Simulation summary

crystal & symmetry & system & theory & remark & defect formation enthalpy ΔHf [eV] \\
\hline
Ca2PtSi & R3m & neutral Ca vacancy (site 1 of 2), 28-atom cell, from the pure elements & PET-OMat-S (machine-learned potential) & - & 1.99 \\
CaLa6Te8 & I4/mmm & neutral H_i, 30-atom supercell, elemental reference states & DFT (PBEsol) & - & -0.03 \\
Cd2Zn4S3Se3 & Pm & neutral v_Zn (site 2 of 4), 24-atom supercell, elemental reference states & DFT (PBEsol) & - & 3.49 \\
Sc3SnO & Pm-3m & neutral Sn vacancy, 35-atom cell, from the pure elements & MACE-MPA-0 (machine-learned potential) & - & 3.39 \\
Ta6GaSb & Pm-3 & neutral Ta vacancy, 32-atom cell, from the pure elements & DFT (PBEsol) & - & 2.13 \\
Ti3C2As & P63/mmc & neutral As interstitial, 48-atom cell, from the pure elements & r2SCAN+D3(BJ) & doubtful: it includes the strain energy of another functional's geometry & 4.90 \\
TmBi2O4Cl & P4/mmm & neutral v_Cl, 32-atom supercell, elemental reference states & DFT (PBEsol) & - & 2.48 \\
Sc2CoSi2 & P4/mbm & neutral v_Sc, 30-atom supercell, elemental reference states & SevenNet-0 (machine-learned potential) & - & 2.91 \\
Ta4MoCr & P4/mmm & neutral v_Mo, 24-atom supercell, elemental reference states & SevenNet-l3i5 (machine-learned potential) & - & 2.43 \\
Fe2CoPt3Ni2 & Pmmm & neutral v_Ni (next to 4 Co, 4 Fe and 4 Pt), 32-atom supercell, elemental reference states & DFT (PBEsol) & - & 1.95 \\
Ti3WSi8 & C222 & neutral v_Si (next to 9 Si, 4 Ti and 1 W), 24-atom supercell, elemental reference states & DFT (LDA) & doubtful: it includes the strain energy of another functional's geometry & 2.49 \\
Hf6RhSn2 & P-62m & neutral Hf_Sn, 27-atom supercell, elemental reference states & hybrid DFT (HSE06) & doubtful: it includes the strain energy of another functional's geometry & 1.63 \\
Mo3S3Se2Te & P3m1 & neutral Te_i, 36-atom supercell, elemental reference states & r2SCAN+D3(BJ) & - & 2.85 \\
SnSi2 & Pm & neutral Sn vacancy (site 1 of 4), 24-atom cell, Sn-rich & DFT (r2SCAN) & - & 2.12 \\
Pb7SSe5Te & Cm & neutral Se vacancy (site 1 of 5), 42-atom cell, from the pure elements & DFT (PBEsol) & - & 2.19 \\
BiSbTe3 & - & neutral Te vacancy (next to 3 Bi and 3 Sb) in a sheet, 20-atom cell, from the pure elements & DFT (r2SCAN) & - & 1.83 \\